Q: What does r²SCAN+D3(BJ) give for TiSnSe4 (P-3m1, no. 164)?
A: The crystallographic density Dx is 5.514 g/cm³, the average nearest-neighbor distance is 2.632 Å, the a-axis lattice constant is 3.700 Å, the lattice parameter c is 12.25 Å and the ⟨d⟩ from the Ti site to its 6 NNs is 2.585 Å.

Q: What does rev-vdW-DF2 give for GeSn4C5 (R3m, no. 160)?
A: The crystallographic density Dx is 5.926 g/cm³, the average nearest-neighbor distance is 1.910 Å, the a-axis lattice constant is 3.368 Å, the lattice parameter c is 52.00 Å and the mean first-shell distance at the Sn site is 2.249 Å.